With HISS, we obtain for a freestanding sheet of monoclinic CoAlCl6 (C2) (3L) a calculated smallest direct gap of 4.225 eV.
With PBEsol, we obtain for a (001) slab of monoclinic AgCu (P21/m) (t_film = 17.9 Å) a surface energy of 1.32 J/m².
With r2SCAN, we obtain for monoclinic Ca2AgSbS4 (P2/m) a calculated band gap of 1.28 eV.
With vdW-DF3-opt1, we obtain for trigonal Rh2Al3 (P-3m1) a density of states within about 0.2 eV of the Fermi level of 0.570 states/eV per atom.
With r2SCAN, we obtain for tetragonal SrCaTe4 (P4/nbm) a formation energy of -1.28 eV per atom.
With r2SCAN+rVV10, we obtain for the (001) surface of CoGa2 (Cmcm) (22.4 Å film) a surface energy of 1.78 J/m².
With PBEsol+DMFT, we obtain for a (001) slab of monoclinic FeAs4 (C2/m) (t_film = 4.6 Å) a calculated band gap of 0.00 eV.
With PBEsol, we obtain for a (11-20) slab of rhombohedral Ir3Co4 (R3m) (t_film = 3.9 Å) a work function of 4.70 eV.
Calculations on neutral V_Ti in monoclinic LaTi2Zn9 (C2/m) (36-atom cell, chemical potentials of the pure elements) with r2SCAN yield a formation energy of 2.39 eV.
With HSE06, we obtain for the (110) surface of VTc (Pm-3m) (10.6 Å film) a work function of 4.73 eV.
With LDA, we obtain for neutral V_Ta (site 2 of 2) in monoclinic TiAlTa2C4 (P2/m) (cell size N_atoms = 32) a density of states within about 0.4 eV of the Fermi level of 0.249 states/eV per atom.
Calculations on Si_Ga in monoclinic La5Ga2 (C2/c) (1 out of 8) with PBEsol yield a substitution energy of -0.32 eV.
With r2SCAN, we obtain for tetragonal ErCoC (P42/mmc) a calculated band gap of 0.00 eV.
Calculations on the (100) surface of InGa5N6 (C2) (4.9 Å film) with HSE06 yield an electron affinity of 4.06 eV.
With HSE03, we obtain for monoclinic ZrSn3Se8 (P2/m) a calculated band gap of 0.55 eV.
With PBEsol, we obtain for tetragonal HfNb3Ag4Ge8 (I4mm) a volume of 16.6 Å³ per atom.